The (010) surface of Zr2Ti3Si4 (P21/c) (13.5 Å film) was studied in r²SCAN, where its mean distance to the nearest neighbour equals 2.545 Å, its distance between the film's outermost nuclei equals 12.47 Å and its shortest distance between two atoms equals 2.406 Å.